First-principles data

## bare r-TiO2(110) (rutile phase), surface Ti atom (bonded to 5 O, and to Cl of the adsorbate; 1.3 Å below the adsorbate-free surface's top heavy atom; one of 2 alike) beside the adsorbed product of the step Si2Cl6 → SiCl3* + SiCl3* (SiCl3 = trichlorosilyl), adsorbate coverage of 0.87 per nm²
PBEsol ΔSCF on r2SCAN+rVV10 geometries results
remark: its lab check passed, but had no case like this; its calibration, in a metal, may not carry over; the product may have lower forms; less sure, as electrons probably drifted into a level that the hole pulls down; less sure for a transition metal in a compound
Ti 2p3/2 BE (vs. E_vac of the adsorbate-free surface, one-point calibration to experiment): 463.20 eV

## orthorhombic Hf0.5Zr0.5O2 thin film between (111)-oriented TiN electrodes, with 5.6 additional oxygen atoms per square nanometer, Ti atom (bonded to 3 N at 2.00 to 2.18 Å, 3 O at 2.17 to 2.66 Å and 1 F at 2.41 Å; bonded to the added F; in the electrode's outer plane that the polarization points towards) at interstitial F (1.6 Å into the electrode from the electrode's outer plane that the polarization points towards) in a stack
LAK ΔSCF on r2SCAN geometries results
remark: atoms' shifts narrowly missed their lab check; one small model of the interface; the oxide has a head-to-head domain wall; includes a wider rearrangement of the stack; atoms move off their sites; the defect has rebonded away from its first site
Ti 2p3/2 XPS peak position in binding energy (EF = 0, calibrated to one measured peak): 454.85 eV
Ti 2p XPS chemical shift from the mean line of the electrode interior in the defect-free stack: -0.17 eV